Calculated properties

AlSiSe$_3$ [P-31m, trigonal]; r²SCAN+rVV10; compression modulus: 37 GPa
Co2GeO4 [Fd-3m]; r²SCAN+U; compression modulus: 196 GPa; vs observed: bulk modulus 192 GPa
FeB-type LaSi [Pnma]; r²SCAN+rVV10; compression modulus: 72 GPa
Tc$_3$Si [Immm, orthorhombic]; r²SCAN; compression modulus: 300 GPa
Lu2W3O12 [Pbcn]; r²SCAN; compression modulus: 35 GPa
Sr$_3$Bi$_2$Se$_6$ [R-3m, rhombohedral]; r²SCAN+rVV10; compression modulus: 39 GPa
Li$_2$ScIn$_2$ [R-3m, rhombohedral]; r²SCAN; compression modulus: 43 GPa
rock-salt ScP [Fm-3m]; r²SCAN+rVV10; compression modulus: 105 GPa